formula; space group; case; functional; remark; result
Ru; P63/mmc; cleavage through a sheet of Li on Ru sites in the (0001) plane, 3.95 Li per nm² or 1 per 4 primitive cells of the plane, neutral cell, cut between atomic planes 2.13 Å apart, with Li on the relaxed surface after cleaving; DFT (r2SCAN); -; vacuum work function (of the face with Li) 4.42 eV
initially bare Ge(100), with buckled dimers (p(2×2)), after adsorbing 12.5 F per nm²; -; 1.28 nm² cell; r2SCAN+rVV10; a rebuilt layer, which a real surface needn't reach; number of severed backbonds in the slab cell 4
gas-phase reaction Be(OMe)2 → BeH(OMe) + HCHO; -; -; transition-state theory on r2SCAN-D4//PBE0-D3(BJ); "not checked against measurements; the saddle lies below the separated products"; "log10 of the first-order rate coefficient at the high-pressure limit, in s⁻¹, at 200 °C -12.1; log10 of the first-order rate coefficient at the high-pressure limit, in s⁻¹, at 300 °C -7.7; log10 of the first-order rate coefficient at the high-pressure limit, in s⁻¹, at 400 °C -4.6"
RhAl; Pm3̄m; freestanding 1.05 nm thick membrane with (110) surface orientation, made, 5 atomic layers thick, top surface covered by an ordered hydrogen overlayer at 8 atoms nm⁻²; RPBE on rescaled r2SCAN geometries; this method missed its lab check on elements' work functions; average work function of the top and bottom surfaces 4.71 eV
V₂AlC; P6₃/mmc; interstitial hydrogen atom (Hᵢ), a further low-energy site, H surrounded by 3 Al and 2 V, offset 1.67 Å from the closest undisplaced Al position; DFT (r2SCAN); -; "shortest H-Al interatomic distance 1.87 angstrom; shortest H-V interatomic distance 1.94 angstrom"
conversion of adsorbed MoO(NH₃)Cl to adsorbed MoO(HCl)(NH₂) on Mo/N-terminated β-Mo₂N(001); -; -; RPBE//rev-vdW-DF2; this method puts whole depositions too far uphill; reaction energy for separately adsorbed reactants and products 2.17 eV
amorphous 2:2:1 indium-gallium-zinc oxide; -; Ga atom (bonded to 4 O at 1.83 to 1.92 Å), pristine structure from quench run 3; r2SCAN with semicore states; "such values missed their lab check; a learned potential made the glass"; C_Q(⁷¹Ga) 24.9 MHz
amorphous SiO2 with 4.1 Si-CH3 per nm²; -; "surface O atom (bonded to 2 Si; 2.8 Å below the adsorbate-free surface's top heavy atom) beside reacted hexafluorobutadiene (split into C5H3F5 (with CH3 from the slab, with no bond to the surface) and F (on Si)), coverage 0.69 per nm²"; r2SCAN ΔSCF on r2SCAN+rVV10 geometries; "its lab check passed, but had no case like this; one small patch, and a learned potential made the glass; other products may be lower"; "BE(O 1s) relative to E_vac of the surface prior to adsorption (single-line experimental calibration) 537.44 eV; EB(O 1s) − EB(substrate O 1s) 0.11 eV; initial-state term of ΔEB(O 1s) relative to the substrate line -0.03 eV; core-hole screening contribution to the O 1s BE shift relative to the substrate signal 0.14 eV"
aqueous equilibrium [CdCl3(H2O)3]⁻ + Cl⁻ ⇌ [CdCl4]²⁻ + 3 H2O; -; -; r2SCAN-D4/SMD//B3LYP-D4 with no outer waters; "the same calculation in ωB97M-V/SMD missed its lab check; the method's mean absolute error on like measurements is 8.8 log units"; log10 of the association constant at 25 °C 9.5
4H-SiC (P63mc) with Sn on 6.25% of the C sites (3.0×10²¹ cm⁻³); -; periodic array of neutral dopants, site beside 4 Si (hexagonal), at the undoped r2SCAN lattice, site symmetry 3m, no spin-orbit coupling; LAK on r2SCAN geometries; "not checked against measurements; another form is close in energy, and other methods may prefer it; the doped cell is a semimetal"; "relative conduction band velocity at EF assuming one electron per dopant (doped over undoped, with the dopant-array band-folding correction) 0.94; unfolded conduction band (CB) weight at the Fermi level for an electron density equal to the dopant density 75 %; relative Sn weight in conduction-band states at the one-electron-per-dopant filling level 5.4 %; projection of the pristine host conduction band onto the atom the dopant replaces, at the Fermi energy assuming one electron per dopant 1.4 %"
sapphire (Al₂O₃); -; interstitial rhodium atom (Rhᵢ), M_tot = 1 μ_B at q = +2, M_tot = 2 μ_B at q = +1; HISS; this method missed its lab check; "trap level Et − Ev (2+/+) 4.56 eV; trap depth Ec − Et (2+/+) 4.89 eV"
gaseous Ni(CO)3(NCMe)⁻; -; doublet, in loosely held pieces, anion of: (acetonitrile)tricarbonylnickel; ωB97X-D3(BJ); -; vibrational zero-point energy 1.883 eV
p-OSG (SiCOH) with 2 CH3 per 3 Si (cell composition Si₂₇C₁₈O₄₅H₅₄); -; reaction Si-O + HCl → Si-Cl + H-O of one molecule with one Si-O bond, at a typical Si–O–Si linkage of 150°, breaking bond 1.62 Å, target Si bonded to 3 O and 1 C, leaving O to 2 Si; r2SCAN+rVV10; "this method missed its lab check on reaction energies; the glass is a bond-switching model"; "reaction free energy ΔG (T = 25 °C, p = 1 bar for each gas) 0.94 eV; reaction free energy ΔG (T = 400 °C, p = 1 bar for each gas) 1.49 eV; reaction free energy ΔG (T = 900 °C, p = 1 bar for each gas) 2.20 eV"
single gas-phase pair of neutral Cs and Ta atoms; -; lowest state identified, spin-unrestricted SCF; scalar-relativistic MP2; "less sure, as one determinant describes the pair poorly; unlike r2SCAN's"; net unpaired electron count at an internuclear distance of 2.2 Å 4
dissociation of adsorbed Rh(cyclo[C(CHCH₃)CHCHCHCH]) into Rh* and cyclo[C(CHCH₃)CHCHCHCH]* on Rh(211); -; -; rev-vdW-DF2; close to its periodic image, so may depend on the cell's size; "transition-state Rh–C bond length for the bond being broken 2.89 angstrom; magnitude of the imaginary vibrational wavenumber at the saddle point, slab kept rigid 9 cm-1; net atomic Bader charges summed over the adsorbate in the transition state -0.24 e; change in forward activation energy on including zero-point energy -0.04 eV"
amorphous InGaZnO4; -; "In atom (with a share of the trapped electrons; neighbours O at 2.03, 2.13, 2.44 and 2.56 Å; nearest metal In at 2.98 Å; 3.06 Å from the defect) at interstitial H (charge -1; as a hydroxyl; nearest metals Zn at 2.4 Å, Zn at 2.4 Å, Zn at 2.4 Å, Zn at 2.9 Å and Zn at 3.0 Å)"; LAK ΔSCF on r2SCAN geometries; "not checked against measurements; a learned potential made the glass; metals trap two of the electrons, and in HSE06 such forms are almost never as stable as charge +1; includes a lasting rearrangement of the glass; without the cell's charged background, about 0.2 eV higher per unit of positive charge"; In 3d XPS binding energy shift vs. the mean over In atoms in the defect-free film -0.67 eV
bixbyite In₂O₃; -; missing indium atom (v_In), charge -2, spin 1/2, on the In site with 6 O at a mean 2.19 Å, about C1 symmetry, nucleus: In with 6 O at 2.09 to 2.28 Å, 4.91 Å from the atom with the most spin; hybrid DFT (HSE06); this charge is never the stable one; "NQCC of ¹¹⁵In -139 MHz; EFG asymmetry parameter η 0.86; Voronoi atomic spin population ρ 0.000 electrons; local s-channel spin population (PAW-sphere projection) -0.001 electrons"
free-standing wurtzite (P6_3mc) ZnO(112̄0) slab with 10 cation layers; -; 1 O per face in a 29 Å² surface unit cell, each replaced with 2 F; one-shot HSE06 on r2SCAN+rVV10 orbitals and geometries; not checked against measurements; "surface energy σ (mean of both faces, relative to the crystal and free HF and H2O at 0 K) 0.45 J/m2; energy relative to the bulk wurtzite (P63mc) phase and free HF and H2O at 0 K 82.2 meV per cation; E(products) − E(reactants) per O replaced by 2 F when the clean slab reacts with HF and liberates H₂O -1.066 eV; ΔIP vs. bare film (bulk VBM reference, mean of both surfaces) 0.30 eV"
Pd2Si; P-62m; H migration by the interstitial mechanism; RPBE on rescaled r2SCAN geometries; not checked against measurements; "activation energy for migration in the (001) plane neglecting zero-point energy 0.23 eV; activation energy for migration in the (001) plane including r2SCAN zero-point energy 0.15 eV"
Al; Fm3̄m; [010]-oriented step edge on the (100) face, obtained from the unreconstructed stepped (701) surface with single-layer steps and 14.1 Å terraces; DFT (PBEsol); "the same calculation in r2SCAN+rVV10 missed its lab check; not converged with the slab's thickness or the k-mesh"; "energy to form one repeat length of step edge 258 meV; step energy per unit length 64.3 meV/Å"
amorphous ternary oxide containing indium and zinc in a mole ratio of 1 to 5; -; "H atom (neighbours Zn at 1.62 Å (which has 4 O), In at 2.07 Å (5 O); nearest O at 2.56 and 2.61 Å) at interstitial H (charge -1; as H on metal; nearest metals Zn at 1.6 Å, In at 2.1 Å, Zn at 2.6 Å, Zn at 3.2 Å and Zn at 3.2 Å)"; DFT (r2SCAN); "such values missed their lab check, which had only other elements; a learned potential made the glass; usually not the lowest form at this charge"; "C_Q (e²qQ/h) of ²H 0.048 MHz; EFG asymmetry parameter η 0.54"
amorphous 4:1:1 indium-gallium-zinc oxide; -; hydroxyl's O at interstitial H (charge +1); DFT (r2SCAN); "such values missed their lab check; a learned potential made the glass; some sites aren't minima in HSE06; some sites include a lasting rearrangement of the glass"; "¹⁷O C_Q magnitude (mean of 16 sites) 4.76 MHz; lowest absolute value of C_Q(¹⁷O) across 16 sites 2.88 MHz; ¹⁷O C_Q magnitude (max of 16 sites) 6.16 MHz; 1σ scatter of absolute ¹⁷O C_Q values over 16 sites 0.90 MHz; size of the quadrupole coupling C_Q of ¹⁷O (mean over the 3 sites where it's bonded to 2 In) 4.88 MHz; ¹⁷O NMR quadrupolar coupling magnitude abs(C_Q), averaged over the 5 sites with 2 O–In and 1 O–Zn bonds each 4.44 MHz"
single gas-phase pair of neutral Cl and Pd atoms; -; lowest state identified, negative values mean the palladium end is negative; scalar-relativistic r2SCAN; -; "electric dipole moment at an internuclear distance of 0.6 Å -0.25 D; electric dipole moment at an internuclear distance of 0.7 Å -0.23 D; electric dipole moment at an internuclear distance of 0.8 Å 0.84 D; electric dipole moment at an internuclear distance of 0.9 Å 1.27 D; electric dipole moment at an internuclear distance of 1 Å 1.77 D; electric dipole moment at an internuclear distance of 1.1 Å 2.20 D"
amorphous 5:1:3 indium-gallium-zinc oxide; -; "Zn atom (bonded to 5 O; 3.97 Å from the defect) at an O vacancy (charge +2; the missing O was bonded to 1 Ga and 2 Zn; nearest metals Zn at 2.4 Å, Zn at 2.5 Å, Ga at 2.7 Å, In at 2.9 Å and Ga at 3.4 Å)"; DFT (r2SCAN); "such values missed their lab check; a learned potential made the glass"; "electric quadrupole interaction constant C_Q(⁶⁷Zn) 20.3 MHz; EFG asymmetry parameter η 0.69"
NH₃-aided breaking of the Si-Si bond by H2O under aqueous conditions in silicon modeled as the cluster Si(SiH₃)(OH)₂-SiH₃; -; 3 additional explicit water molecules, 1 M etchant, associative mechanism; ωB97M-V/SMD//B3LYP-D4; "this method missed its lab check; in ωB97M-V/SMD it lies below a neighboring minimum, so is no barrier from that side"; Gibbs energy ΔG of the second TS (silicon–silicon bond cleavage and hydrogen transfer) relative to the separate reactants at 25 °C 41.3 kJ mol⁻¹
N adatom on Ir(111) precovered with 7.8 NH per nm²; -; supercell area of 1.03 nm²; optB88-vdW//rev-vdW-DF2; the same calculation in rev-vdW-DF2 missed its lab check on clean surfaces; "formation energy w.r.t. NH₃(g) + H₂(g) 1.46 eV; adsorption energy difference from the bare surface (positive if weaker) 0.94 eV"
gas-phase electron-impact dissociative ionization e + SiClBr₂I → SiClBrI⁺ + Br + 2e; -; -; PBE0-D3(BJ)//ωB97X-D3(BJ); not checked against measurements; minimum energy thermochemically required for the reaction at 0 K 11.28 eV
tetragonal (P42/nmc) phase of Hf₀.₅Zr₀.₅O₂ doped with Mg on 3.12% of cation sites, with 1.56% of the O sites vacant for charge compensation; -; polar-phase (111) in-plane lattice, ε∥ = +2%, this phase in its lowest-energy epitaxial orientation, single quasirandom Zr₁₆Hf₁₅MgO₆₃ supercell; DFT (r2SCAN); "the same calculation in r2SCAN+rVV10 missed its lab check; the tetragonal cell is distorted, and is tetragonal only on average"; energy difference from the polar Pca2_1 film, E − E_film(Pca2_1) 14.1 meV per formula unit
TiO₂ (anatase); -; (112) epilayer, biaxial strain +1%, SG C2/c, parent anatase axes, a ≤ b; r2SCAN+rVV10; not checked against measurements; "a-axis lattice constant 3.780 angstrom; lattice parameter b 3.780 angstrom; unit-cell dimension c 9.583 angstrom; V/Z 34.22 Å^3; max. cell-angle deviation from 90° 1.0 deg"
Sc₃OsC₄; C2/m; r2SCAN-relaxed structure, b < c < a; hybrid DFT (HSE06); -; product of bulk resistivity and electron mean free path ρ0λ (constant λ, conductivity averaged over directions) 27.7 ×10⁻¹⁶ Ω m²
HfO₂/Si(001) interface; -; "interstitial H (charge +1; 2.2 Å into the amorphous HfO2 from the interface; nearest its centre are H at 0.0 Å, O at 1.0 Å and O at 2.1 Å) in a stack"; PBEsol on HSE06 geometries; "atoms' shifts narrowly missed their lab check; one small model of the interface"; "defect-induced initial-state O 1s core-level shift for one atom 1.0 Å from the defect center 1.59 eV; defect-induced initial-state O 1s core-level shift for one atom 2.1 Å from the defect center 0.43 eV; defect-induced initial-state O 1s core-level shift for one atom 2.5 Å from the defect center 0.31 eV; defect-induced initial-state Hf 4f core-level shift for one atom 2.7 Å from the defect center 0.24 eV; defect-induced initial-state Hf 4f core-level shift for one atom 2.8 Å from the defect center 0.50 eV; defect-induced initial-state O 1s core-level shift for one atom 2.8 Å from the defect center 0.26 eV"
one Na atom on free-standing pristine monolayer 1T-SnS2; -; at the transition state for passing through; r2SCAN+rVV10; -; "normal distance to the central plane of the 2D layer 0.52 angstrom; Bader charge on the Na atom 0.83 e; nearest-neighbor Na–S distance 2.63 angstrom; nearest-neighbor Na–Sn distance 2.71 angstrom; distortion energy of the sheet 3.45 eV"